Simulation summary

aqueous reaction SiF3-OB(OH)3⁻ + H3PO4 (Si–O cleavage, cluster model of borosilicate glass), 3 further explicit waters, etchant at 1 mol/L, associative path by ωB97M-V/SMD//B3LYP-D4 (remark: this method missed its lab check; the change with temperature is unreliable) -> largest free energy barrier at 80 °C measured from the reactants or any preceding minimum 39.3 kJ mol⁻¹, lg(k/s⁻¹) per bond from Eyring theory at 80 °C and c(etchant) = 1 mol/L 7.1, largest free energy barrier at 160 °C measured from the reactants or any preceding minimum 59.1 kJ mol⁻¹, lg(k/s⁻¹) per bond from Eyring theory at 160 °C and c(etchant) = 1 mol/L 5.8
aqueous cleavage of the Ge-O bond of GeH2(GeH3)-OH (a cluster model of germanium) by H2O2 (keeping its O-O bond), 3 further explicit waters, etchant at 1 mol/L, associative path by ωB97M-V/SMD//B3LYP-D4 (remark: this method missed its lab check; the change with temperature is unreliable) -> largest free energy barrier at 80 °C measured from the reactants or any preceding minimum 109.5 kJ mol⁻¹, lg(k/s⁻¹) per bond from Eyring theory at 80 °C and c(etchant) = 1 mol/L -3.3
the aqueous oxidation of the Ge-Ge bond of Ge(GeH3)2(OH)-GeH3 (a cluster model of germanium) by HO2⁻, 3 further explicit waters, etchant at 1 mol/L, one-step oxidation by ωB97M-V/SMD//B3LYP-D4 (remark: this method missed its lab check; the change with temperature is unreliable; ωB97M-V's barriers for Ge and SiGe are far above those from measured etch rates) -> largest free energy barrier at 80 °C measured from the reactants or any preceding minimum 90.1 kJ mol⁻¹, lg(k/s⁻¹) per bond from Eyring theory at 80 °C and c(etchant) = 1 mol/L -0.5
the aqueous cleavage of the Si-O bond of Si(OSiH3)3-OH (a cluster model of SiO2) by acetic acid, 3 further explicit waters, etchant at 1 mol/L, associative path by ωB97M-V/SMD//B3LYP-D4 (remark: this method missed its lab check; the change with temperature is unreliable) -> largest free energy barrier at 80 °C measured from the reactants or any preceding minimum 76.3 kJ mol⁻¹, lg(k/s⁻¹) per bond from Eyring theory at 80 °C and c(etchant) = 1 mol/L 1.6
Ge–H oxidation reaction between the germanium model cluster Ge(GeH3)2(OH)-H and H2O2 in water, 3 further explicit waters, etchant at 1 mol/L, one-step oxidation by ωB97M-V/SMD//B3LYP-D4 (remark: this method missed its lab check; the change with temperature is unreliable; B3LYP-D4 and ωB97M-V disagree, so the saddle may be misplaced; probably too high, as this functional overestimates saddles with a long O-O bond; ωB97M-V's barriers for Ge and SiGe are far above those from measured etch rates) -> largest free energy barrier at 80 °C measured from the reactants or any preceding minimum 164.1 kJ mol⁻¹, lg(k/s⁻¹) per bond from Eyring theory at 80 °C and c(etchant) = 1 mol/L -11.4
cleavage of the Ge–O bond by aqueous HF2⁻ in the Ge(OH)F2-OGe(OH)3 cluster model of GeO2, 3 further explicit waters, etchant at 1 mol/L, associative path by ωB97M-V/SMD//B3LYP-D4 (remark: this method missed its lab check; the change with temperature is unreliable) -> Δ‡G at 80 °C (greatest increase from the reactants or any preceding local minimum, counting those off the path) 39.2 kJ mol⁻¹, lg(k/s⁻¹) per bond from Eyring theory at 80 °C and c(etchant) = 1 mol/L 7.1
aqueous-phase Ge-O bond scission by NH3 in the SiGe oxide model cluster Ge(OH)3-OSiH3, 3 further explicit waters, etchant at 1 mol/L, associative path by ωB97M-V/SMD//B3LYP-D4 (remark: this method missed its lab check; the change with temperature is unreliable) -> largest free energy barrier at 80 °C measured from the reactants or any preceding minimum 79.9 kJ mol⁻¹, lg(k/s⁻¹) per bond from Eyring theory at 80 °C and c(etchant) = 1 mol/L 1.1
aqueous cleavage of the Ge-Si bond of Ge(OSiH3)(SiH3)2-SiH3 (a cluster model of SiGe under its native oxide) by F⁻, 3 further explicit waters, etchant at 1 mol/L, associative path by ωB97M-V/SMD//B3LYP-D4 (remark: this method missed its lab check; the change with temperature is unreliable; ωB97M-V's barriers for Ge and SiGe are far above those from measured etch rates) -> largest free energy barrier at 80 °C measured from the reactants or any preceding minimum 155.9 kJ mol⁻¹, lg(k/s⁻¹) per bond from Eyring theory at 80 °C and c(etchant) = 1 mol/L -10.2
GeH2(SiH3)–SiH3 + H2O (aqueous Ge–Si cleavage, SiGe cluster model), 3 further explicit waters, in pure water, direct path with no adduct by ωB97M-V/SMD//B3LYP-D4 (remark: this method missed its lab check; the change with temperature is unreliable; ωB97M-V's barriers for Ge and SiGe are far above those from measured etch rates) -> largest free energy barrier at 80 °C measured from the reactants or any preceding minimum 201.6 kJ mol⁻¹, log10 of the per-bond transition state theory rate in s⁻¹ at 80 °C in pure H2O -17.0, largest free energy barrier at 160 °C measured from the reactants or any preceding minimum 212.2 kJ mol⁻¹, log10 of the per-bond transition state theory rate in s⁻¹ at 160 °C in pure H2O -12.6
the aqueous cleavage of the Si-O bond of Si(CH3)3-OSi(OH)3 (a cluster model of a silylated oxide or low-k film) by HF with HCl, 3 further explicit waters, etchant at 1 mol/L, its parts already together, direct path with no adduct by ωB97M-V/SMD//B3LYP-D4 (remark: this method missed its lab check; the change with temperature is unreliable) -> largest free energy barrier at 80 °C measured from the reactants or any preceding minimum 97.8 kJ mol⁻¹, common logarithm of the transition-state theory (TST) rate per bond per second with 1 molar pre-associated etchant at 80 °C -1.6
aqueous oxidation of the Ge-Ge bond of Ge(SiH3)2(OH)-GeH3 (a cluster model of SiGe) by HO2⁻, 3 further explicit waters, etchant at 1 mol/L, one-step oxidation by ωB97M-V/SMD//B3LYP-D4 (remark: this method missed its lab check; the change with temperature is unreliable; ωB97M-V's barriers for Ge and SiGe are far above those from measured etch rates) -> largest free energy barrier at 80 °C measured from the reactants or any preceding minimum 89.4 kJ mol⁻¹, lg(k/s⁻¹) per bond from Eyring theory at 80 °C and c(etchant) = 1 mol/L -0.4
cleavage of the Si–C bond by aqueous OH⁻ in the Si(NH2)3-CH2SiH3 cluster model of SiCN, 3 further explicit waters, etchant at 1 mol/L, associative path by ωB97M-V/SMD//B3LYP-D4 (remark: this method missed its lab check; the change with temperature is unreliable) -> largest free energy barrier at 80 °C measured from the reactants or any preceding minimum 116.4 kJ mol⁻¹, lg(k/s⁻¹) per bond from Eyring theory at 80 °C and c(etchant) = 1 mol/L -4.4
acid hydrolysis of the Si–Cl bond in SiH3-Cl by aqueous H3O⁺, 3 further explicit waters, etchant at 1 mol/L, associative path by ωB97M-V/SMD//B3LYP-D4 (remark: this method missed its lab check; the change with temperature is unreliable; probably too high, as the hydronium must stay beside the bond) -> largest free energy barrier at 80 °C measured from the reactants or any preceding minimum 73.8 kJ mol⁻¹, lg(k/s⁻¹) per bond from Eyring theory at 80 °C and c(etchant) = 1 mol/L 1.9, largest free energy barrier at 160 °C measured from the reactants or any preceding minimum 88.3 kJ mol⁻¹, lg(k/s⁻¹) per bond from Eyring theory at 160 °C and c(etchant) = 1 mol/L 2.3
Si–C bond cleavage in the SiC or SiCO cluster model Si(OH)3-CH2SiH3 by HF in aqueous solution, no further explicit waters, etchant at 1 mol/L, associative path by ωB97M-V/SMD//B3LYP-D4 (remark: this method missed its lab check; the change with temperature is unreliable) -> largest free energy barrier at 80 °C measured from the reactants or any preceding minimum 163.4 kJ mol⁻¹, lg(k/s⁻¹) per bond from Eyring theory at 80 °C and c(etchant) = 1 mol/L -11.3
cleavage of the Si–O bond by aqueous H2F3⁻ in the Si(OH)2F-OSiH3 cluster model of SiO2, 3 further explicit waters, etchant at 1 mol/L, associative path by ωB97M-V/SMD//B3LYP-D4 (remark: this method missed its lab check; the change with temperature is unreliable) -> largest free energy barrier at 80 °C measured from the reactants or any preceding minimum 43.8 kJ mol⁻¹, lg(k/s⁻¹) per bond from Eyring theory at 80 °C and c(etchant) = 1 mol/L 6.4
the aqueous cleavage of the Si-N bond of Si(OH)2F-NHSiH3 (a cluster model of silicon nitride) by F⁻, 3 further explicit waters, etchant at 1 mol/L, associative path by ωB97M-V/SMD//B3LYP-D4 (remark: this method missed its lab check; the change with temperature is unreliable; ωB97M-V's Si-N barriers are far below those from measured etch rates) -> largest free energy barrier at 80 °C measured from the reactants or any preceding minimum 71.1 kJ mol⁻¹, lg(k/s⁻¹) per bond from Eyring theory at 80 °C and c(etchant) = 1 mol/L 2.4
aqueous cleavage of the Si-N bond of Si(OSi(OH)3)(OH)2-NHSiH3 (a cluster model of nitride with silica on it) by F⁻, 3 further explicit waters, etchant at 1 mol/L, associative path by ωB97M-V/SMD//B3LYP-D4 (remark: this method missed its lab check; the change with temperature is unreliable; ωB97M-V's Si-N barriers are far below those from measured etch rates) -> largest free energy barrier at 80 °C measured from the reactants or any preceding minimum 70.0 kJ mol⁻¹, lg(k/s⁻¹) per bond from Eyring theory at 80 °C and c(etchant) = 1 mol/L 2.5
the aqueous cleavage of the Mo-O bond of MoO2(OH)-OMoO2OH (a cluster model of MoO3) by F⁻, 3 further explicit waters, etchant at 1 mol/L, a path on which the metal first binds the new group by ωB97M-V/SMD//B3LYP-D4 (remark: this method missed its lab check; the change with temperature is unreliable; the vibrations don't confirm a saddle; the metal has fewer neighbors than in many solids, so may react far more easily than its film; the metal may hold too few waters; ωB97M-V's barriers on metals are below measured ones; forms with a further bridge, which can be much lower, were left out) -> largest free energy barrier at 80 °C measured from the reactants or any preceding minimum 28.6 kJ mol⁻¹, lg(k/s⁻¹) per bond from Eyring theory at 80 °C and c(etchant) = 1 mol/L 8.6
Ge-O bond-breaking step for Ge (cluster model GeH(GeH3)2-OH) reacting with HF in water, 3 further explicit waters, etchant at 1 mol/L, associative path by ωB97M-V/SMD//B3LYP-D4 (remark: this method missed its lab check; the change with temperature is unreliable) -> largest free energy barrier at 80 °C measured from the reactants or any preceding minimum 76.4 kJ mol⁻¹, lg(k/s⁻¹) per bond from Eyring theory at 80 °C and c(etchant) = 1 mol/L 1.6
the aqueous cleavage of the Si-O bond of Si(OSiH3)(OH)2-OSiH3 (a cluster model of SiO2) by HF, 2 further explicit waters, etchant at 1 mol/L, associative path by ωB97M-V/SMD//B3LYP-D4 (remark: this method missed its lab check; the change with temperature is unreliable) -> largest free energy barrier at 80 °C measured from the reactants or any preceding minimum 76.6 kJ mol⁻¹, lg(k/s⁻¹) per bond from Eyring theory at 80 °C and c(etchant) = 1 mol/L 1.5
H2SO4-mediated Si–O bond hydrolysis in Si(OH)3–OSi(OH)3 (SiO2 cluster model) in water, 3 further explicit waters, etchant at 1 mol/L, its parts already together, associative path by ωB97M-V/SMD//B3LYP-D4 (remark: this method missed its lab check; the change with temperature is unreliable) -> largest free energy barrier at 80 °C measured from the reactants or any preceding minimum 82.3 kJ mol⁻¹, common logarithm of the transition-state theory (TST) rate per bond per second with 1 molar pre-associated etchant at 80 °C 0.7, largest free energy barrier at 160 °C measured from the reactants or any preceding minimum 99.0 kJ mol⁻¹, common logarithm of the transition-state theory (TST) rate per bond per second with 1 molar pre-associated etchant at 160 °C 1.0
aqueous oxidation of the Si-H bond of Si(OH)-H on an edge of a ten-atom cage cut from silicon and capped with H, as on a (100) face (a cluster model of silicon) by H2O2, 3 further explicit waters, etchant at 1 mol/L, multistep oxidation by ωB97M-V/SMD//B3LYP-D4 (remark: this method missed its lab check; the change with temperature is unreliable) -> largest free energy barrier at 80 °C measured from the reactants or any preceding minimum 133.3 kJ mol⁻¹, lg(k/s⁻¹) per bond from Eyring theory at 80 °C and c(etchant) = 1 mol/L -6.8
hydrolytic scission of the Si–Si bond of the silicon model cluster SiH(SiH3)2-SiH3 in water with assistance from ethylenediamine (EDA), 3 further explicit waters, etchant at 1 mol/L, associative path by ωB97M-V/SMD//B3LYP-D4 (remark: this method missed its lab check; the change with temperature is unreliable) -> largest free energy barrier at 80 °C measured from the reactants or any preceding minimum 91.4 kJ mol⁻¹, lg(k/s⁻¹) per bond from Eyring theory at 80 °C and c(etchant) = 1 mol/L -0.6
H2SO4-assisted hydrolysis of the Si–N bond in the silicon nitride cluster model Si(NH2)2F-NHSiH3 in aqueous solution, 3 further explicit waters, etchant at 1 mol/L, its parts already together, associative path by ωB97M-V/SMD//B3LYP-D4 (remark: this method missed its lab check; the change with temperature is unreliable; probably overstates the barrier, as another protonated group would leave first; ωB97M-V's Si-N barriers are far below those from measured etch rates) -> largest free energy barrier at 80 °C measured from the reactants or any preceding minimum 76.6 kJ mol⁻¹, common logarithm of the transition-state theory (TST) rate per bond per second with 1 molar pre-associated etchant at 80 °C 1.5, largest free energy barrier at 160 °C measured from the reactants or any preceding minimum 77.2 kJ mol⁻¹, common logarithm of the transition-state theory (TST) rate per bond per second with 1 molar pre-associated etchant at 160 °C 3.7
rupture of the Si–N linkage of Si(OH)3-NH2, a molecular model of silicon nitride, by HF together with acetic acid in aqueous medium, 3 further explicit waters, etchant at 1 mol/L, its parts already together, associative path by ωB97M-V/SMD//B3LYP-D4 (remark: this method missed its lab check; the change with temperature is unreliable; ωB97M-V's Si-N barriers are far below those from measured etch rates) -> largest free energy barrier at 80 °C measured from the reactants or any preceding minimum 12.9 kJ mol⁻¹, common logarithm of the transition-state theory (TST) rate per bond per second with 1 molar pre-associated etchant at 80 °C 11.0
Si-O scission by HF with HCl (aqueous, SiO2 modeled as the cluster SiF3-OSiH3), 3 further explicit waters, etchant at 1 mol/L, its parts already together, associative path by ωB97M-V/SMD//B3LYP-D4 (remark: this method missed its lab check; the change with temperature is unreliable) -> largest free energy barrier at 80 °C measured from the reactants or any preceding minimum 50.6 kJ mol⁻¹, common logarithm of the transition-state theory (TST) rate per bond per second with 1 molar pre-associated etchant at 80 °C 5.4
the aqueous cleavage of the B-O bond of B(OH)2-OSi(OH)3 (a cluster model of borosilicate glass) by HF with H3O⁺, 3 further explicit waters, etchant at 1 mol/L, its parts already together, associative path by ωB97M-V/SMD//B3LYP-D4 (remark: this method missed its lab check; the change with temperature is unreliable) -> largest free energy barrier at 80 °C measured from the reactants or any preceding minimum 57.7 kJ mol⁻¹, common logarithm of the transition-state theory (TST) rate per bond per second with 1 molar pre-associated etchant at 80 °C 4.3
aqueous Al(OH)F(H2O)-OAl(OH)2(H2O) + HCl reaction (Al–O cleavage, Al2O3 cluster model), 3 further explicit waters, etchant at 1 mol/L, its parts already together, a path on which the metal first binds the new group by ωB97M-V/SMD//B3LYP-D4 (remark: this method missed its lab check; the change with temperature is unreliable; the metal has fewer neighbors than in many solids, so may react far more easily than its film; the metal may hold too few waters; ωB97M-V's barriers on metals are below measured ones; forms with a further bridge, which can be much lower, were left out) -> largest free energy barrier at 80 °C measured from the reactants or any preceding minimum 74.7 kJ mol⁻¹, common logarithm of the transition-state theory (TST) rate per bond per second with 1 molar pre-associated etchant at 80 °C 1.8
cleavage by aqueous H3PO4 of the Ge–N bond in a Ge(OH)3-NHGe(OH)3 cluster modeling the oxidized surface of germanium nitride, 3 further explicit waters, etchant at 1 mol/L, associative path by ωB97M-V/SMD//B3LYP-D4 (remark: this method missed its lab check; the change with temperature is unreliable) -> largest free energy barrier at 80 °C measured from the reactants or any preceding minimum 28.5 kJ mol⁻¹, lg(k/s⁻¹) per bond from Eyring theory at 80 °C and c(etchant) = 1 mol/L 8.7, largest free energy barrier at 160 °C measured from the reactants or any preceding minimum 48.3 kJ mol⁻¹, lg(k/s⁻¹) per bond from Eyring theory at 160 °C and c(etchant) = 1 mol/L 7.1
the aqueous oxidation of the Ge-H bond of Ge(GeH3)(OH)2-H (a cluster model of germanium) by HO2⁻, 3 further explicit waters, etchant at 1 mol/L, multistep oxidation by ωB97M-V/SMD//B3LYP-D4 (remark: this method missed its lab check; the change with temperature is unreliable; probably too high, as this functional overestimates saddles with a long O-O bond; ωB97M-V's barriers for Ge and SiGe are far above those from measured etch rates) -> largest free energy barrier at 80 °C measured from the reactants or any preceding minimum 116.4 kJ mol⁻¹, lg(k/s⁻¹) per bond from Eyring theory at 80 °C and c(etchant) = 1 mol/L -4.4
the aqueous oxidation of the Si-H bond of SiH2(GeH3)-H (a cluster model of SiGe) by H2O2, 3 further explicit waters, etchant at 1 mol/L, multistep oxidation by ωB97M-V/SMD//B3LYP-D4 (remark: this method missed its lab check; the change with temperature is unreliable) -> largest free energy barrier at 80 °C measured from the reactants or any preceding minimum 148.8 kJ mol⁻¹, lg(k/s⁻¹) per bond from Eyring theory at 80 °C and c(etchant) = 1 mol/L -9.1
aqueous cleavage of the Si-H bond of Si(OSiH3)3-H (a cluster model of silicon's native oxide) by F⁻, 3 further explicit waters, etchant at 1 mol/L, associative path by ωB97M-V/SMD//B3LYP-D4 (remark: this method missed its lab check; the change with temperature is unreliable) -> largest free energy barrier at 80 °C measured from the reactants or any preceding minimum 90.3 kJ mol⁻¹, lg(k/s⁻¹) per bond from Eyring theory at 80 °C and c(etchant) = 1 mol/L -0.5